DFT results

NiPtBi (P-3m1) by r2SCAN+rVV10 => plasma frequency 3.88 eV, rms Fermi velocity 4.41 ×10⁵ m/s, resistivity times mean free path 16.7 ×10⁻¹⁶ Ω m², lowest plasma frequency 2.74 eV, highest plasma frequency 4.33 eV, resistivity times mean free path along best axis 13.8 ×10⁻¹⁶ Ω m²
La6SiP2S3 (No. 12) by r2SCAN+rVV10 => plasma frequency 3.55 eV, rms Fermi velocity 6.55 ×10⁵ m/s, resistivity times mean free path 26.4 ×10⁻¹⁶ Ω m², lowest plasma frequency 3.50 eV, highest plasma frequency 3.66 eV, resistivity times mean free path along best axis 25.8 ×10⁻¹⁶ Ω m²
Sr3MgSn3 (No. 12) by r2SCAN => plasma frequency 1.10 eV, rms Fermi velocity 2.80 ×10⁵ m/s, resistivity times mean free path 126 ×10⁻¹⁶ Ω m², lowest plasma frequency 0.59 eV, highest plasma frequency 1.45 eV, resistivity times mean free path along best axis 79.8 ×10⁻¹⁶ Ω m²
La2NiZn (P21/m) by r2SCAN => plasma frequency 2.48 eV, rms Fermi velocity 2.94 ×10⁵ m/s, resistivity times mean free path 26.6 ×10⁻¹⁶ Ω m², lowest plasma frequency 2.00 eV, highest plasma frequency 2.77 eV, resistivity times mean free path along best axis 22.1 ×10⁻¹⁶ Ω m²
Y3Pd3Al8 (No. 71) by r2SCAN => plasma frequency 3.10 eV, rms Fermi velocity 4.41 ×10⁵ m/s, resistivity times mean free path 24.2 ×10⁻¹⁶ Ω m², lowest plasma frequency 2.66 eV, highest plasma frequency 3.33 eV, resistivity times mean free path along best axis 21.0 ×10⁻¹⁶ Ω m²
V2WCr (F-43m) by r2SCAN => plasma frequency 7.11 eV, rms Fermi velocity 5.03 ×10⁵ m/s, resistivity times mean free path 5.67 ×10⁻¹⁶ Ω m²
CaCu4As2 (P42/mnm) by r2SCAN => plasma frequency 3.11 eV, rms Fermi velocity 5.43 ×10⁵ m/s, resistivity times mean free path 30.1 ×10⁻¹⁶ Ω m², lowest plasma frequency 2.51 eV, highest plasma frequency 4.05 eV, resistivity times mean free path along best axis 18.1 ×10⁻¹⁶ Ω m²
NbPd14Sb (P4/mmm) by r2SCAN => plasma frequency 3.28 eV, rms Fermi velocity 2.75 ×10⁵ m/s, resistivity times mean free path 14.8 ×10⁻¹⁶ Ω m², lowest plasma frequency 3.02 eV, highest plasma frequency 3.41 eV, resistivity times mean free path along best axis 14.5 ×10⁻¹⁶ Ω m²